First-principles data

With r2SCAN+rVV10, we obtain for the (001) PtPd₄Cu₄ surface (I4/mmm, no. 139) (3.7 Å film) a D(E) averaged from about 0.2 eV below to about 0.2 eV above EF of 0.972 states/eV per atom. With SCAN+rVV10, we obtain for the (100) MgNiP surface (P4/nmm, no. 129) (5.6 Å film) a D(E) averaged from about 0.2 eV below to about 0.2 eV above EF of 0.583 states/eV per atom. Calculations on the (100) surface of BaRu2BP (I4mm) (4.0 Å film) with TM (remark: doubtful) yield a D(E) averaged from about 0.2 eV below to about 0.2 eV above EF of 0.518 states/eV per atom. With PBEsol, we obtain for RhNiP (P4/nmm, no. 129) a D(E) averaged from about 0.2 eV below to about 0.2 eV above EF of 0.136 states/eV per atom. Calculations on the (112̄0) AgSnBi surface (R3̄m, no. 166) (4.5 Å film) with r2SCAN yield a D(E) averaged from about 0.2 eV below to about 0.2 eV above EF of 0.508 states/eV per atom. Calculations on the (110) Zr₄Ta₂C₅ surface (C2/m, no. 12) (9.3 Å film) with r2SCAN+D3(BJ)-ATM yield a D(E) averaged from about 0.2 eV below to about 0.2 eV above EF of 0.470 states/eV per atom. Calculations on V2Ru (P-3m1) with r2SCAN+D3(BJ) yield a D(E) averaged from about 0.2 eV below to about 0.2 eV above EF of 0.696 states/eV per atom and a ⟨vF⟩ of 4.448 10⁵ m/s. Calculations on the (101) ordered Sr₀.₅Ca₂.₅Zn₂ surface (P4/mmm, no. 123) (10.8 Å film) with r2SCAN+rVV10 (remark: doubtful) yield a D(E) averaged from about 0.2 eV below to about 0.2 eV above EF of 0.862 states/eV per atom. Calculations on the (112̄0) Y₂NO surface (R3̄m, no. 166) (10.2 Å film) with PBEsol yield a D(E) averaged from about 0.2 eV below to about 0.2 eV above EF of 0.390 states/eV per atom. With WC, we obtain for the (100) Nb₄Pt surface (Fmmm, no. 69) (3.4 Å film) (remark: doubtful) a D(E) averaged from about 0.2 eV below to about 0.2 eV above EF of 1.177 states/eV per atom. With HSE12s, we obtain for the (100) IrRh₂Co₄ surface (C2/m, no. 12) (12.7 Å film) a D(E) averaged from about 0.2 eV below to about 0.2 eV above EF of 0.293 states/eV per atom, a spin polarisation in the vicinity of the Fermi level of -16.06 % and a maximum spin magnetic moment on a single atom of 2.546 μ_B. With r2SCAN+D3(BJ), we obtain for the (110) ZrPdIn₂ surface (P4/mmm, no. 123) (9.1 Å film) a D(E) averaged from about 0.2 eV below to about 0.2 eV above EF of 0.579 states/eV per atom. Calculations on Nb₅In (P4/mmm, no. 123) with r2SCAN yield a D(E) averaged from about 0.2 eV below to about 0.2 eV above EF of 0.759 states/eV per atom. Calculations on the (010) La₂Co₂Ge₂N surface (C2/m, no. 12) (9.8 Å film) with vdW-DF3-opt2 yield a D(E) averaged from about 0.2 eV below to about 0.2 eV above EF of 0.868 states/eV per atom. Calculations on the (0001) V₃C₂ surface (R3̄c, no. 167) (9.1 Å film) with rev-vdW-DF2 yield a D(E) averaged from about 0.2 eV below to about 0.2 eV above EF of 0.863 states/eV per atom. With HSE06, we obtain for the (001) surface of Ti2IrRh (Cmcm) (8.5 Å film) a D(E) averaged from about 0.2 eV below to about 0.2 eV above EF of 0.540 states/eV per atom. Calculations on the (100) surface of HfRh2Al5 (I4/mmm) (4.1 Å film) with r2SCAN yield a D(E) averaged from about 0.2 eV below to about 0.2 eV above EF of 0.730 states/eV per atom. With PBEsol, we obtain for HgGeSb₂ (I4̄2d, no. 122) a D(E) averaged from about 0.2 eV below to about 0.2 eV above EF of 0.076 states/eV per atom. With BLYP, we obtain for the (110) Si₂C surface (I4₁/amd, no. 141) (5.7 Å film) a D(E) averaged from about 0.2 eV below to about 0.2 eV above EF of 0.401 states/eV per atom. With r2SCAN+D3(BJ)-ATM+SOC, we obtain for Nb2VC2 (C2/m) a D(E) averaged from about 0.2 eV below to about 0.2 eV above EF of 0.406 states/eV per atom. With HSE06, we obtain for the (0001) NbNi₃ surface (R3̄m, no. 166) (19.2 Å film) a D(E) averaged from about 0.2 eV below to about 0.2 eV above EF of 0.272 states/eV per atom. Calculations on the (110) surface of AgIn4 (I4/m) (19.5 Å film) with mTASK (remark: doubtful: the k-mesh, or the interpolation on it, may be too coarse) yield a D(E) averaged from about 0.2 eV below to about 0.2 eV above EF of 0.372 states/eV per atom. With PBEsol, we obtain for the (112̄0) CaYPt₄In₂ surface (P6̄m2, no. 187) (9.1 Å film) a D(E) averaged from about 0.2 eV below to about 0.2 eV above EF of 0.472 states/eV per atom. With r2SCAN+D3(BJ)-ATM+SOC, we obtain for the (100) surface of Ag8In3 (C2/m) (9.0 Å film) (remark: doubtful) a D(E) averaged from about 0.2 eV below to about 0.2 eV above EF of 0.406 states/eV per atom.